Calculated properties

Compound & Theory & Remark & Electron barrier [eV] & Hole barrier [eV] \\
\hline
orthorhombic PtGe2(110) on orthorhombic LaInO3(001) & r2SCAN+rVV10 with HSE06 band edges & this method failed a lab check: a barrier's change between two metals on one substrate & 1.80 & 2.55 \\
cubic RhSi(110) on orthorhombic KNbO3(010) & r2SCAN+rVV10 with HSE06 band edges & this method failed a lab check: a barrier's change between two metals on one substrate & -0.195 & 3.49 \\
bcc Li(110) on rhombohedral B(10-11) & r2SCAN+rVV10 with HSE06 band edges & this method failed a lab check: a barrier's change between two metals on one substrate & 1.25 & 0.798 \\
Cd on Ge(001) & r2SCAN with HSE06 band edges & - & 0.715 & -0.0621 \\